Calculated properties

## FeSbO4 in I41md
r2SCAN+rVV10 results
cell volume per atom: 11 Å³ per atom

## VSrLiO4 in Pna21, orthorhombic
r2SCAN results
cell volume per atom: 14 Å³ per atom